{"formula": "Sr2ZnIn3", "sg": "Cm", "xc": "r2SCAN meta-GGA", "ratio of the second-greatest to the greatest of the three principal plasma energies": 0.84, "share of sunlight that a flat surface absorbs [%]": 43, "transmittance of daylight through a film 10 nm thick [%]": 17, "plasmonic quality −ε1/ε2 at 633 nm": 0.00, "reflectance at 633 nm [%]": 58, "contrast of the reflectance between polarisations at 633 nm [points]": 3}
{"formula": "tetragonal Fe3Co", "sg": "P4/mmm", "xc": "r2SCAN meta-GGA", "ratio of the second-greatest to the greatest of the three principal plasma energies": 0.95, "share of sunlight that a flat surface absorbs [%]": 38, "transmittance of daylight through a film 10 nm thick [%]": 24, "plasmonic quality −ε1/ε2 at 250 nm": 0.99, "reflectance at 250 nm [%]": 62, "contrast of the reflectance between polarisations at 250 nm [points]": 1}
{"formula": "rhombohedral Ho3Mg8", "sg": "R-3m", "xc": "r2SCAN+rVV10", "ratio of the second-greatest to the greatest of the three principal plasma energies": 1, "share of sunlight that a flat surface absorbs [%]": 37, "transmittance of daylight through a film 10 nm thick [%]": 25, "plasmonic quality −ε1/ε2 at 633 nm": 0.32, "reflectance at 633 nm [%]": 61, "contrast of the reflectance between polarisations at 633 nm [points]": 7}
{"formula": "Heusler Ru2FeSi", "xc": "r2SCAN meta-GGA", "ratio of the second-greatest to the greatest of the three principal plasma energies": 1, "share of sunlight that a flat surface absorbs [%]": 46, "transmittance of daylight through a film 10 nm thick [%]": 16, "plasmonic quality −ε1/ε2 at 633 nm": 0.00, "reflectance at 633 nm [%]": 54, "contrast of the reflectance between polarisations at 633 nm [points]": 0}
{"formula": "ScPtP", "sg": "Pnma", "xc": "r2SCAN meta-GGA", "remark": "only rough, in a semimetal", "ratio of the second-greatest to the greatest of the three principal plasma energies": 0.86}
{"formula": "orthorhombic CuAsTe", "sg": "Pnma", "xc": "r2SCAN+rVV10", "ratio of the second-greatest to the greatest of the three principal plasma energies": 0.90, "share of sunlight that a flat surface absorbs [%]": 59, "transmittance of daylight through a film 200 nm thick [%]": 0.00, "plasmonic quality −ε1/ε2 at 555 nm": 0.00, "reflectance at 555 nm [%]": 40, "contrast of the reflectance between polarisations at 555 nm [points]": 3}
{"formula": "tetragonal PrCu2Si2", "sg": "I4/mmm", "xc": "r2SCAN+rVV10", "ratio of the second-greatest to the greatest of the three principal plasma energies": 0.98, "share of sunlight that a flat surface absorbs [%]": 46, "transmittance of daylight through a film 10 nm thick [%]": 27, "plasmonic quality −ε1/ε2 at 633 nm": 0.00, "reflectance at 633 nm [%]": 53, "contrast of the reflectance between polarisations at 633 nm [points]": 2}
{"formula": "Heusler Cu2TiAl", "xc": "r2SCAN meta-GGA", "ratio of the second-greatest to the greatest of the three principal plasma energies": 1, "share of sunlight that a flat surface absorbs [%]": 51, "transmittance of daylight through a film 200 nm thick [%]": 0.00, "plasmonic quality −ε1/ε2 at 555 nm": 0.00, "reflectance at 555 nm [%]": 37, "contrast of the reflectance between polarisations at 555 nm [points]": 0}